Within DFT (r2SCAN), S1 Se1 Sr2 [P4/mmm, no. 123] (under biaxial strain of -2.25% in the (110) plane) is found to have a cell volume per atom of 28 A^3/atom. Within BLYP, Cs2KInCl6 [R-3] is found to have a frequency of the highest optical mode at Γ in the computed cell of 245.0 1/cm. Within EAM (force field), Al1 Mo1 Ti3 W1 [I4/mmm, no. 139] (remark: doubtful: it relaxed to a cell whose proportions differ from the given one's by over 8%) is found to have a transverse acoustic velocity vT in polycrystalline form of 2.773 km/s and a Debye temperature from elastic constants of 360.3 K. F6 Fe1 Ta1 [Fm-3m, no. 225] was studied in DFT (r2SCAN), where its lattice parameter along the a axis equals 8.030 Å, its volumetric mass density equals 4.500 g/cm³, its average nearest-neighbour interatomic distance equals 1.973 Å, its shortest Ta–X distance (X in the first shell) equals 1.962 Å and its largest Ta–ligand distance in the first coordination shell equals 1.962 Å.